DFT results

According to r²SCAN, CsAuHg [Cmcm] has an energy of formation of -0.25 eV/atom.
At the r²SCAN level, As5 In2 Rb1 Sn2 [P-4m2] shows an energy of formation of -0.26 eV/atom.
At the r²SCAN level, B2 Hf1 Ir1 Ni2 [P6_222] shows an energy of formation of -0.66 eV/atom.
According to r²SCAN, V7Al3 [Cm] has an energy of formation of -0.26 eV/atom.
At the r²SCAN level, Mg1 Mn1 Nb1 O6 V1 [R3] shows an energy of formation of -2.68 eV/atom.
At the r²SCAN level, Br2 Li1 O4 Sb3 [Amm2] shows an energy of formation of -1.38 eV/atom.
According to r2SCAN+rVV10, PbGeO3 [R-3] has an energy of formation of -1.69 eV/atom.
At the r²SCAN level, Ra2YBiO6 [Fm-3m] shows an energy of formation of -2.62 eV/atom.